DFT results

Q: What does r²SCAN give for a Ga atom (neighbours O at 1.88, 1.90, 1.95 and 2.08 Å; H at 1.59 Å; nearest metal Ga at 2.94 Å; 1.59 Å from the defect) at an O vacancy holding one H (charge 0; as H on metal; the missing O was bonded to 3 Ga; nearest metals Ga at 1.7 Å, Ga at 1.9 Å, Ga at 2.1 Å, Ga at 2.8 Å and Ga at 3.1 Å) in Ga2O3 with an amorphous structure (remark: a learned potential made the glass; this form is never the stable one in HSE06)?
A: The atomic s spin population ρ_s in the PAW sphere is 0.008 electrons, the spin-up minus spin-down p occupancy of the atom's PAW sphere is 0.008 electrons and the net spin of d character in the atom's projector augmented-wave sphere is 0.002 electrons.

Q: What does HSE06 on r²SCAN geometries give for an In atom (neighbours O at 2.10, 2.15, 2.20 and 2.32 Å; nearest metal Zn at 3.15 Å; 2.25 Å from the defect) with the most spin in its sphere at an O vacancy holding one H (charge 0; as H on metal; the missing O was bonded to 1 In, 1 Ga and 1 Zn; nearest metals Zn at 2.1 Å, Ga at 2.2 Å, In at 2.3 Å, Zn at 2.8 Å and In at 3.0 Å) in reduced-density amorphous InGaZnO4 (ρ = 5.24 g cm⁻³) (remark: a learned potential made the glass; this form is never the stable one in HSE06)?
A: The atomic s spin population ρ_s in the PAW sphere is 0.241 electrons, the spin-up minus spin-down p occupancy of the atom's PAW sphere is 0.083 electrons and the net spin of d character in the atom's projector augmented-wave sphere is 0.002 electrons.

Q: What does HSE06 on r²SCAN geometries give for a Zn atom (neighbours O at 1.88, 1.93, 1.98 and 2.07 Å; nearest metal Zn at 2.74 Å; 4.34 Å from the defect) at interstitial H (charge 0; as H on metal; nearest metals Zn at 1.7 Å, Zn at 2.0 Å, Zn at 2.5 Å, In at 2.6 Å and Zn at 3.0 Å) in amorphous oxide with a metal composition of In:Ga:Zn = 5:1:6 (remark: a learned potential made the glass; the structure isn't a minimum in HSE06; this form is never the stable one in HSE06)?
A: The atomic s spin population ρ_s in the PAW sphere is -0.002 electrons, the spin-up minus spin-down p occupancy of the atom's PAW sphere is 0.004 electrons and the net spin of d character in the atom's projector augmented-wave sphere is 0.012 electrons.

Task: estimate the r²SCAN result for a Ga atom (neighbours O at 1.81, 1.82, 1.87 and 1.89 Å; nearest metal Ga at 3.02 Å; 5.18 Å from the defect) at an O vacancy holding one H (charge 0; as H on metal; the missing O was bonded to 3 Ga; nearest metals Ga at 1.8 Å, Ga at 1.9 Å, Ga at 2.8 Å, Ga at 2.9 Å and Zn at 3.4 Å) in amorphous Ga-Zn-O with Ga:Zn = 5:1 (remark: a learned potential made the glass; the structure isn't a minimum in HSE06; this form is never the stable one in HSE06).
Answer: atomic s spin population ρ_s in the PAW sphere 0.002 electrons, spin-up minus spin-down p occupancy of the atom's PAW sphere 0.003 electrons and net spin of d character in the atom's projector augmented-wave sphere 0.002 electrons